Formula, Space group, Case, Theory, Result
rhombohedral InSe₃Y, R3m, -, r2SCAN+D3(BJ), elastic constant C13 16.83 GPa; elastic constant C33 47.06 GPa; elastic constant C44 13.16 GPa; νH 0.275
Chevrel-phase Mo₃Te₄, -, -1.6% biaxial strain parallel to (11-20), PET-MAD-S 1.6 (machine-learned potential), strain energy 2.264 meV per atom; mean biaxial stress (tension positive) -0.909 GPa